Calculated properties

## reaction Ru(C2H5)Cp(CO)2* → RuCp(CO)2* + C2H5* on Ru(10-15) precovered with 8.9 CO per nm², 1.69 nm² cell
rev-vdW-DF2 results
remark: this method missed its lab check on clean surfaces' barriers; the barrier may be far too high, as the path may not begin at the reactant's lowest pose
activation energy from the adsorbed reactant: 1.00 eV

## third transition state in the aqueous cleavage of the Si-P bond of SiF3-PH2 (a cluster model of phosphorus-doped silicon) by water, 3 further explicit waters, in pure water, associative path; at this point: 2 H transfers
ωB97M-V/SMD//B3LYP-D4 results
WBI(Si–P_leaving): 0.76
IAO charge on the central Si atom: 1.81 e
q_IAO(leaving P): 0.04 e

## alpha-Al2O3 (R-3c), C on Al's site next to F on O's site, charge +3, C1 symmetry, atom: the defect's F, with 3 Al as neighbours
r2SCAN meta-GGA results
on-site force constant along the stiffest axis (all other atoms fixed): 15.1 eV/Å²
middle eigenvalue of the on-site force-constant matrix with all other atoms held fixed: 8.98 eV/Å²
smallest eigenvalue of the on-site force-constant matrix with all other atoms held fixed: 6.74 eV/Å²

## short-circuited W(110)/wurtzite Al0.67Sc0.33N(0001)/W(110) capacitor, 8 cation planes thick, ordered alloy with zigzag chains of the rarer cation, bcc W strained to fit the film, abrupt single-domain model, with 1/3 N removed for each outermost cation at its top interface, polarized toward the top interface, planes counted from the interface that the polarization points away from
r2SCAN+rVV10 results
remark: not checked against measurements
average Bader charge of the cations in cation plane 7: 2.08 e
average Bader charge of the cations in cation plane 8: 1.58 e

## polar orthorhombic (Pca21) HfO2 with Sr on 6.25% of the cation sites and compensating vacancies on 3.12% of the O sites, (111) film at 0% biaxial strain, one quasi-random Hf30Sr2O62 cell, uniform polarization reversal with oxygen crossing the cation planes, through Pbcm
r2SCAN+rVV10 results
remark: this method missed its lab check; real films switch at far lower fields
Ec,int from the path's maximum slope, forward direction: 19.0 MV/cm
ideal coercive field from the steepest point of the switching energy profile, backward: 18.1 MV/cm

## InAlP2 (space group P-4m2) in which Si replaces 6.25% of the Al atoms (6.8×10²⁰ cm⁻³), ordered alloy, periodic array of neutral dopants, at the undoped r2SCAN lattice, no spin-orbit coupling
TASK on r2SCAN geometries results
remark: the same calculation in HSE06 missed its lab check
optical effective mass for the same electron doping modeled by a rigid Fermi-level shift in the undoped host: 0.470 m0
bare plasma energy for the same number of electrons in the rigid bands of the undoped host: 1.41 eV

## amorphous indium-gallium oxide (3:1 In:Ga), Ga atom (bonded to 4 O; 2.31 Å from the defect) at interstitial H (charge -1; as a hydroxyl; nearest metals Ga at 2.3 Å, In at 2.7 Å, In at 2.8 Å, In at 2.9 Å and In at 3.1 Å)
r2SCAN meta-GGA results
remark: such values missed their lab check; a learned potential made the glass; metals trap two of the electrons, and in HSE06 such forms are almost never as stable as charge +1; includes a lasting rearrangement of the glass
C_Q(⁷¹Ga): -20.8 MHz
EFG tensor asymmetry: 0.66

## Si0.5Ge0.5(100), with OH on each dimer's Si and H on its Ge, on alternate sides of the row, etch step (*GeH)(*Si)2Si(OH) + HCl(g) → (*GeH)(*Si)SiCl(OH) + *SiH (HCl breaking the Si-Si back bond), at a site where one Si atom starts bonded to O at 1.66, Si at 2.35, Si at 2.37, Ge at 2.47 Å, 1.22 nm² cell
ωB97M-V//r2SCAN+rVV10 with a CCSD(T) cluster correction results
remark: not checked against measurements; one random arrangement of the alloy
adsorption energy before reaction (negative if bound): -0.41 eV
ΔE from the separated reactants to the product: -0.61 eV

## HfN (Fm-3m), isolated [111] nanowire with a diameter of 0.43 nm, made, 10 atoms per repeat, as Hf5N5, 300 K, current along the wire
r2SCAN meta-GGA results
remark: not checked against measurements; magnetic here, unlike the bulk, perhaps spuriously; not relaxed again in its lowest spin state; another spin state competes; a lower magnetic state may have been missed
Sharvin conductance at a Fermi-level offset of -0.2 eV: 0.0322 G₀
Sharvin conductance at a Fermi-level offset of -0.1 eV: 0.0007 G₀
Sharvin conductance at a Fermi-level offset of +0.1 eV: 0.0003 G₀
Sharvin conductance at a Fermi-level offset of +0.2 eV: 0.0132 G₀

## bare GaN (11-20) surface, reaction AsH3(g) → AsH2* + H* (dissociative adsorption; AsH2 goes to the Ga atom and H to the N atom) at two bonded surface atoms (bare Ga and bare N), 1.14 nm² cell
HSE06-D3(BJ)//r2SCAN+rVV10 results
remark: its k-points omit Γ, so the gap may be too wide
theoretical E_gap (thin slab, incl. surface states, before reaction): 3.94 eV
energy of the slab's highest occupied state with respect to vacuum prior to reaction: -6.65 eV
E_LUMO − E_vac of the slab before reaction: -2.70 eV
theoretical electronic gap of the thin slab model with its surface states in the TS structure: 3.17 eV
theoretical gap between the highest occupied and lowest unoccupied levels of the thin slab bearing the adsorbed products (surface states included): 3.18 eV

## (110)-oriented silicon in which every top surface atom carries one H atom, etch step (*Si)(*SiH)2Si(NH2) + HCl(g) → (*Si)(*SiH)SiCl(NH2) + *SiH2 (HCl breaking the Si-Si chain bond), 1.25 nm² cell
HSE06-D3(BJ)//r2SCAN+rVV10 with a CCSD(T) cluster correction results
remark: not checked against measurements
reactant adsorption energy (negative if bound): -0.31 eV
reaction energy ΔEr (product relative to isolated reactants): 0.94 eV

## α-quartz GeO2 (P3121), Y on Ge's site, charge +1, spin 1, about C1 symmetry, nucleus: Ge with 4 O at 1.73 to 1.78 Å, 1.78 Å from the atom with the most spin
HSE06 hybrid DFT results
remark: a lower, rearranged state exists; the ground state is unsure; the isotropic part lacks core polarization
a_iso(⁷³Ge): 12.4 MHz
b(⁷³Ge) (hyperfine tensor with A∥ = a + 2b): -0.25 MHz